Computed values

- CaAg6Si2 (space group No. 123): WC computed E_gap 0.0 eV
- ordered GaTe0.25Se0.25S0.5, atomically thin sheet, +1.5% uniaxial strain along the shortest lattice vector: MS2 CBM effective mass 0.24 m0
- CsRbSn2O3 (space group No. 166), +3.6% shear deformation between [1-100] and [0001]: MS2 reciprocal of the direction-averaged inverse hole effective mass 0.254 m0
- Mg3Au4Al (space group I4/mmm): PET-MAD-S 1.6 (machine-learned potential) bulk modulus B_0 93 GPa
- BaLiSeF (space group No. 129): SevenNet-0 (machine-learned potential) softest optical mode frequency at q = 0 (negative if unstable) 66.45 cm⁻¹
- Fe2Ir2Pd3 (space group R3m): DFT-HSE06 density of states within about 0.2 eV of the Fermi energy 0.492 states/eV per atom, DOS spin polarization near E_F -40.14 %, highest spin magnetic moment among all atomic sites 3.509 μB
- Sr4AuIn3 (space group No. 25): DFT-PBEsol (remark: doubtful: it relaxed to a cell whose proportions differ from the given one's by over 8%) bulk modulus B_0 30 GPa
- Lu2Zr2S7 (space group No. 227): DFT-r2SCAN Voigt-Reuss-Hill Poisson ratio ν_VRH 0.347, polycrystalline longitudinal elastic wave velocity v_l 4.997 km/s, transverse acoustic velocity v_T in polycrystalline form 2.418 km/s, θ_D^el 284.5 K